Computed values

A surface Ti atom (bonded to 7 Si, and to F of the adsorbate; level with the adsorbate-free surface's top heavy atom; one of 2 alike) beside reacted octafluorocyclobutane (split into F (on Ti), C4F5 (on Ti) and 2 × F (on Si and Ti)) on clean C54 TiSi2(001) surface (surface coverage 0.64 nm⁻²) was studied in r2SCAN ΔSCF on r2SCAN+rVV10 geometries (remark: its lab check passed, but had no case like this; the thin slab distorts; the surface is metastable, as it has a lower form; its calibration, in a metal, may not carry over; other products may be lower), where its Ti 2p3/2 core-electron binding energy (CEBE) from E_F on a scale anchored to one measured line equals 454.06 eV.
A surface Ti atom (bonded to 5 N and H; 0.1 Å below the adsorbate-free surface's top heavy atom) beside intact adsorbed SiHCl3 on bare TiN (100) substrate (surface coverage 0.86 nm⁻²) was studied in r2SCAN ΔSCF on r2SCAN+rVV10 geometries (remark: its lab check passed, but had no case like this; its calibration, in a metal, may not carry over; at best metastable, as a reacted form is lower), where its Ti 2p3/2 core-electron binding energy (CEBE) from E_F on a scale anchored to one measured line equals 454.71 eV.